DFT results

Calculations on the reaction AlI2* + F* + HI(g) → AlI3* + HF(g) at a top Al atom (originally bonded to 2 O and 2 F) on amorphous Al2O3 with 7.2 F per nm² (1.11 nm² cell) with ωB97M-V//r2SCAN+rVV10 (remark: not checked against measurements; a state may be metastable; one patch of a glass that a learned potential made; the surface is metastable, as it has a lower form) yield a reaction energy ΔE for taking up the ligand of 1.28 eV.